Computed values

Q: What does DFT (PBE) give for Ta2SnMgO8 (Amm2) (-0.5% equibiaxial strain in (010))?
A: The hole effective mass (harmonic mean over directions) is 1.520 m_0, the strain energy E_s is 0.413 meV per atom and the average in-plane stress (σ_xx + σ_yy)/2 (tensile > 0) is -0.765 GPa.

In the lab, ZnTe (F-43m) shows a band gap of 2.25 eV (zinc blende).
Task: estimate the GW (G0W0 from PBE) result for zinc blende ZnTe.
Answer: calculated lowest direct bandgap 2.236 eV

Task: estimate the PBE0@PBE result for Cs3LuBr6 (Fm-3m) (at 1.5 GPa).
Answer: calculated lowest direct bandgap 6.153 eV

Q: What does optB88-vdW give for SrCaTi2O6 (I-42m) (-4.5% biaxial strain in the (001) plane, other dimensions held) (remark: doubtful)?
A: The electron effective mass m* is 0.93 m_0.

Task: estimate the HSE06@PBE result for GaBiO3 (C2/m).
Answer: calculated lowest direct bandgap 3.089 eV

Q: What does DFT (PBE) give for Nb3CN2 (Pmmn) (-3% biaxial strain in the (001) plane)?
A: The lattice constant a is 3.045 angstrom, the b-axis lattice constant is 4.296 angstrom, the unit-cell parameter c is 9.754 angstrom, the D_calc is 8.297 g cm⁻³, the average nearest-neighbor distance ⟨d_NN⟩ is 2.153 angstrom and the shortest C–neighbor distance in the first coordination shell is 2.149 angstrom.

Q: What does DFT (PBEsol) give for LiNaB2Br8 (Amm2) (remark: doubtful)?
A: The electron effective mass m* is 0.46 m_0.

Task: estimate the DFT (PBEsol) result for α-lithium aluminate (R-3m).
Answer: min. optical phonon freq. at Γ (imag. as negative) 256.7 1/cm and mean electronic dielectric constant ε_∞ 3.113